Computed values

Q: What does GGA-PBEsol give for SnCaSb₂ in I-42d?
A: The density is 4.742 g/cm³, the mean distance to the nearest neighbour is 2.869 Å, the lattice constant a is 7.596 Å and the mean distance from the Ca site to its 4 nearest neighbours is 3.134 Å.

Task: estimate the LDA result for LaPt4Ag in F-43m.
Answer: formation energy -0.70 eV/atom

Task: estimate the GGA-PBEsol result for Sn₅Au₆ in C2/c ((001)-plane biaxial strain: +1.5%, cell clamped out of plane) (remark: doubtful: the k-mesh, or the interpolation on it, may be too coarse).
Answer: density of states within about 0.4 eV of the Fermi level 0.388 states/eV per atom

Task: estimate the LDA result for BiZr₂As in R-3m.
Answer: volume 22.0 Å³/atom